r²SCAN predicts that Cu2MnS3 [No. 43] has an energy width ΔE of the transparent range above the lowest plasmon resonance of 0.16 eV, a width of the photon-energy range with indefinite permittivity of 0.00 eV, a chroma C* of 19, a L* value of 48, a colour coordinate a* of -12 and a color coordinate b* of -16.

r2SCAN+rVV10 predicts that Li8In3 [No. 166] has an energy width ΔE of the transparent range above the lowest plasmon resonance of 0.00 eV, a width of the photon-energy range with indefinite permittivity of 0.00 eV, a chroma C* of 40, a L* value of 82, a colour coordinate a* of 16 and a color coordinate b* of 36.

r²SCAN predicts that HfN [P63/mmc] has an energy width ΔE of the transparent range above the lowest plasmon resonance of 0.00 eV, a width of the photon-energy range with indefinite permittivity of 0.00 eV, a chroma C* of 9, a L* value of 85, a colour coordinate a* of 0.00 and a color coordinate b* of 8.

r²SCAN gives double perovskite Sr2CoOsO6 [No. 87] an energy width ΔE of the transparent range above the lowest plasmon resonance of 0.00 eV, a chroma C* of 16, a L* value of 48, a colour coordinate a* of 16, a color coordinate b* of 1 and a smallest eigenvalue of the plasma frequency tensor of 0.89 eV.